Calculated properties

RPBE on r2SCAN+rVV10 geometries gives one Ta atom on free-standing monolayer 1H-MoS2 with one S vacancy in the upper face (remark: not checked against measurements; from below, a trap on the path costs more to leave) a barrier to pass through the sheet from where it lands (from above) of 3.32 eV and a barrier to pass through the sheet from where it lands (from below) of 1.75 eV.
RPBE//rev-vdW-DF2 gives the bond-breaking step that turns adsorbed NH$_{3}$ into adsorbed NH$_{2}$ plus hydrogen adatom on Co/Si-terminated CoSi(100) an activation barrier from the adsorbed reactant of 1.32 eV and an energy of the transition state relative to the gas-phase reactant of 0.54 eV.
rev-vdW-DF2 predicts that a single Ir adatom on α-cristobalite SiO2(101) with 4.9 single silanols per nm² (unreacted with the surface) (remark: the same calculation in r2SCAN+rVV10 missed its lab check; may include a change of the surface itself; rests on an intact structure that is metastable against reacting with the surface) has a binding energy against the free atom (positive if bound) of 1.53 eV.
HSE gives an interstitially incorporated O$_{2}$ molecule in amorphous InGaZnO$_{4}$ prepared by melt quenching at 3 K/ps (next to a void, where at charge 0 it settles as triplet-state O$_{2}$, both O atoms lacking metal bonds, Fermi level at the bottom of the conduction band, O$_{2}$ gas as the reference state) (remark: a learned potential made the glass; not checked against measurements, and a related check on crystals missed; without dispersion; one site in one model; includes a lasting rearrangement of the glass) a formation energy (charge -1) of 0.76 eV and a formation energy (charge -2) of 0.63 eV.
optB88-vdW//rev-vdW-DF2 predicts that the reaction step from RuCl4* and BH2* to RuCl3* and BH2Cl* on the Ru(0001) facet (remark: this method puts whole depositions too far uphill) has a reaction energy (each species adsorbed separately) of 0.39 eV.
ωB97M-V//ωB97X-D3(BJ) predicts that the gas-phase dissociative electron attachment e⁻ + PH2(NMe2) → PH2 + NMe2⁻ (remark: not checked against measurements) has a thermochemical threshold energy at 0 K of 2.36 eV.
r2SCAN on r2SCAN+rVV10 geometries predicts that an unsupported (100) nanosheet comprising 4 cationic layers of orthorhombic Pca21-HfO$_{2}$ (polar axis along c, 2 H$_{2}$O adsorbed on each surface per 25 Å² cell) (remark: not checked against measurements) has an energy relative to the bulk monoclinic (P21/c) phase and free H2O at 0 K of 27.0 meV per cation and an energy of the crystal that it was cut from relative to the bulk monoclinic (P21/c) phase of 61.7 meV per cation.
transition-state theory on optB88-vdW//r2SCAN+rVV10 gives the reaction MoOCl4 → MoOCl3* + Cl* at a full inhibitor layer of acetic acid (bound by AcOH → C2H3O* + O* + ½ H2; 3.9 per nm²), less one molecule per cell, on Mo (110), bare (1.54 nm² periodic slab, gas held at 10 Pa) (remark: not checked against measurements; from a constrained structure, not a true saddle; with estimated vibrations) a log10 of the rate constant of the reaction from the adsorbed state in s⁻¹ (400 °C) of 12.3.
binary-encounter-Bethe (BEB) theory on Hartree-Fock orbitals with an ωB97M-V threshold gives gaseous ZnH(NH2) (name: amidohydridozinc) (remark: not checked against measurements) a peak total electron-impact ionization cross section of 6.03 Å² and an electron energy at the peak of the ionization cross section of 80 eV.
HSE gives Ir on Si's site in beta-Si3N4 (P63/m) (net spin 2 μB at charge -1 and 1 μB at charge -2) (remark: the spin is unsure; such values missed their lab check) a relaxation energy (charge -1, from the geometry of charge -2) of 0.84 eV, a Huang Rhys factor (charge -1, from the geometry of charge -2) of 35, an effective phonon energy (charge -1, along the -1/-2 configuration coordinate) of 19 meV, a relaxation energy (charge -2, from the geometry of charge -1) of 0.82 eV, a Huang Rhys factor (charge -2, from the geometry of charge -1) of 27 and an effective phonon energy (charge -2, along the -1/-2 configuration coordinate) of 24 meV.
rev-vdW-DF2 on r2SCAN+rVV10 geometries gives the reaction Si-CH3 + HBr → Si-Br + CH4 of one molecule with one Si-CH3 bond in hydrogenated amorphous silicon carbonitride (SiCN:H) with 39% H (modelled as Si36N22C28H54) (mean over 3 typical bonds) (remark: the same calculation in r2SCAN+rVV10 missed its lab check on reaction energies; the glass is a bond-switching model) a reaction energy (from the free gas and the empty glass, with the by-product removed to the gas, negative if favourable) of -1.19 eV.
r2SCAN with HSE06 band edges gives Au$_{\mathrm{Ti}}$ in rutile titanium(IV) oxide (at the chemical-potential limit giving the lowest formation energy, Δμ(Au) = 0 eV, Δμ(Ti) = -7.76 eV (elemental references)) (remark: not checked against measurements) a formation energy with Fermi level at valence band top (charge +1) of 1.59 eV, a formation energy with Fermi level at valence band top (charge 0) of 3.26 eV, a formation energy with Fermi level at valence band top (charge -1) of 4.91 eV, a formation energy with Fermi level at valence band top (charge -2) of 7.14 eV, a formation energy with Fermi level at valence band top (charge -3) of 9.58 eV and a formation energy with Fermi level in mid gap of 3.22 eV.
r2SCAN+rVV10 gives the Cu(111) surface carrying 4.6 adsorbed hydrogen atoms per nm², with no termination before adsorption (0.66 nm² surface cell) a number of broken back bonds in the cell of 0.0.
B2GP-PLYP-D3(BJ)//ωB97X-D3(BJ) gives the gas-phase dissociative ionization e⁻ + MgCl(NHtBu) → MgCl⁺ + NHtBu + 2 e⁻ (remark: not checked against measurements) a thermochemical threshold energy at 0 K of 11.03 eV.
GGA-PBEsol gives perovskite BaTiO$_{3}$ with 2 substitutional Nb_Ti and 1 V_Ba in 8 formula units (most favorable arrangement found, cell and ions relaxed, space group Cm (No. 8), referred to pseudo-cubic axes a ≤ b ≤ c) (remark: the same calculation in PBEsol on the r2SCAN+rVV10 structure missed its lab check) an optical permittivity along a of 5.95, an optical permittivity along b of 5.95 and an optical permittivity along c of 5.92.
r²SCAN predicts that NiAl (CsCl prototype), Σ5 (310)[001] symmetric tilt GB, Ru on Ni site (ground-state solute position, one solute per 0.78 nm² of boundary) has a shortest Ru-Al distance from the solute of 2.57 Å, a shortest Ru-Ni distance from the solute of 2.92 Å, a Bader charge of the Ru solute of -3.29 e and a Voronoi volume of the Ru solute of 13.7 Å³.
B3LYP-D4/C-PCM gives water attack on cluster-modeled SiGe (GeH(GeH$_{3}$)$_{2}$-SiH$_{3}$) with Ge-Si bond rupture in aqueous solution (direct mechanism in pure water, no adduct, 3 extra explicit H2O) (remark: this method missed its lab check; ωB97M-V's barriers for Ge and SiGe are far above those from measured etch rates) a Gibbs energy rise at 25 °C (between the two points that set ωB97M-V's barrier) of 210.9 kJ/mol.
detailed balance with unit sticking on rev-vdW-DF2 gives CH$_{2}$CCH$_{2}$ adspecies on the Al termination of CuAl$_{2}$(001) (theta phase) (remark: this method missed its lab check on binding energies) a log10 of the desorption rate constant in s⁻¹ (200 °C) of -4.4, a log10 of the desorption rate constant in s⁻¹ (300 °C) of -0.6 and a log10 of the desorption rate constant in s⁻¹ (400 °C) of 2.1.
rev-vdW-DF2 predicts that AlI adsorbed on Al/Sc-terminated Al3Sc(111) has a zero-point energy change on adsorption of 0.04 eV, a net Bader charge on the adsorbate of -0.17 e, a work function change on adsorption (one adsorbate per 1.16 nm²) of 0.44 eV and a highest harmonic wavenumber of the adsorbate of 390 cm-1.
optB88-vdW//rev-vdW-DF2 gives an adlayer of SiF on Si-terminated CoSi2(111) (1.12 nm² cell) (remark: not checked against measurements; at best metastable in rev-vdW-DF2; lies above a mixture of thinner and denser layers in rev-vdW-DF2) a mean formation energy per adsorbate (12.6 per nm², against HF(g), SiH4(g) and H2(g)) of -1.16 eV.
r2SCAN+rVV10//rev-vdW-DF2 gives the conversion of surface-bound cyclo[CH(SiCl$_{3}$)CHCHCHCH] to surface-bound cyclo[CH(SiCl$_{2}$)CHCHCHCH] and one chlorine adatom on the scandium/silicon-terminated (010) face of ScSi (cell edges c < a < b) (remark: the same calculation in rev-vdW-DF2 missed its lab check) an activation barrier from the adsorbed reactant of 0.21 eV and an energy of the transition state relative to the gas-phase reactant of -1.65 eV.
HSE06 on r2SCAN geometries predicts that an In atom (neighbours O at 2.03, 2.16, 2.16, 2.16 and 2.20 Å; nearest metal In at 2.98 Å; 2.66 Å from the defect) at an O vacancy (charge +1; the missing O was bonded to 3 In; nearest metals In at 1.9 Å, In at 2.1 Å, In at 2.7 Å, Zn at 3.2 Å and In at 3.6 Å) in In-Ga-Zn oxide (amorphous, 3:1:1 metal atomic ratio) (remark: not checked against measurements; a learned potential made the glass; this method's Ga and In couplings were 30 to 70% too small in two measured radicals; the isotropic part lacks core polarization; this form is never the stable one in HSE06) has an isotropic ¹¹⁵In hyperfine coupling of -17.0 MHz, a principal ¹¹⁵In hyperfine value (smallest in size) of -16.3 MHz, a principal ¹¹⁵In hyperfine value (middle in size) of -16.8 MHz and a principal ¹¹⁵In hyperfine value (largest in size) of -17.9 MHz.
LAK on r2SCAN geometries gives a Ga atom (bonded to 4 O; 3.11 Å from the defect) at interstitial H (charge +1; as a hydroxyl; nearest metals In at 2.6 Å, In at 2.8 Å, In at 2.9 Å, In at 3.0 Å and Ga at 3.1 Å) in In-Ga-Zn oxide (amorphous, 2:2:1 metal atomic ratio) (remark: such values missed their lab check; a learned potential made the glass; the sign means little, as η is near 1) a quadrupole coupling C_Q of ⁷¹Ga of -10.5 MHz.
rev-vdW-DF2 gives Ti(CH3CH(CH3)OH)(CH3CH(CH3)O)2N adsorbed on N/Ti-terminated TiN(100) a shortest bond from adsorbate Ti to surface N of 1.95 Å, a shortest bond from adsorbate Ti to surface Ti of 2.73 Å, a shortest bond from adsorbate O to surface Ti of 2.15 Å, a shortest bond from adsorbate N to surface Ti of 1.87 Å, a longest C-C bond length within the adsorbate of 1.53 Å and a longest Ti-O bond length within the adsorbate of 2.44 Å.
LAK on r2SCAN geometries gives an O atom (bonded to 2 Ga and 1 Zn; 2.90 Å from the defect) at an O vacancy holding two H (charge +2; as one H on metal and a hydroxyl; the missing O was bonded to 2 Ga and 1 Zn; nearest metals Ga at 1.8 Å, Zn at 1.9 Å, Ga at 2.0 Å, Ga at 3.2 Å and Ga at 3.4 Å) in amorphous In-Ga-Zn oxide (In:Ga:Zn = 1:1:4) (remark: such values missed their lab check; a learned potential made the glass) a quadrupole coupling C_Q of ¹⁷O of 4.54 MHz.
HSE06+rVV10 on r2SCAN+rVV10 geometries predicts that one Ru atom on free-standing pristine monolayer 1H-MoS$_{2}$, at 4% biaxial tension (remark: not checked against measurements; assumes that the spin changes freely) has a barrier to pass through the sheet from where it lands of 0.95 eV and a barrier to pass through the sheet from its deepest site of 1.04 eV.
rev-vdW-DF2 gives Y adsorbed on free-standing single-layer 2H-MoS$_{2}$ (remark: the same atoms are lower as another defect; not checked against measurements) a binding energy of the free neutral atom to the sheet (positive if bound) of 2.57 eV.
HSE predicts that the As$_{\mathrm{Si}}$–C$_{\mathrm{Si}}$ pair in elemental silicon (total magnetization (μB): 0 for q = +1, 1 for q = 0) (remark: the pair isn't bound at some charges) has a transition level above valence band (+1/0) of 0.66 eV and a transition level below conduction band (+1/0) of 0.48 eV.
scalar-relativistic r2SCAN gives an isolated neutral Ag–Hg atom pair (for the lowest state found, signed by the polarity of the mercury end) a dipole moment (0.4 Å apart) of 0.68 D, a dipole moment (0.45 Å apart) of -1.86 D, a dipole moment (0.5 Å apart) of -1.12 D, a dipole moment (0.6 Å apart) of 1.78 D, a dipole moment (0.7 Å apart) of 0.97 D and a dipole moment (0.8 Å apart) of 0.83 D.
GGA-PBEsol predicts that rock-salt yttrium(III) phosphide (No. 225) has a lattice constant a of 5.603 Å. When it is measured, a = 5.661 Å (NaCl type).
optB88-vdW//rev-vdW-DF2 predicts that the (103) surface of Pt2Si (I4/mmm) (outer planes as cut: Si/Pt/Pt/Si at depths of 0.0/0.4/1.3/1.8 Å, axes: 4.0 × 4.0 × 6.0 Å) (remark: not checked against measurements) has a work function of 5.04 eV. As measured, Pt2Si (I4/mmm) has a work function of 5.6 eV.
ωB97M-V//r2SCAN+rVV10 predicts that TMA on Ge(111) terminated by one Cl per top-layer Ge atom (coverage 0.80 × 10¹⁴ cm⁻², molecular state) (remark: not checked against measurements) has an adsorption energy (against half a free Al2Me6 molecule) of 0.08 eV.